First-principles data

According to SOGGA, Na₄ZnAs₂ in R3̄m, #166 has a ΔHf of -0.32 eV atom⁻¹.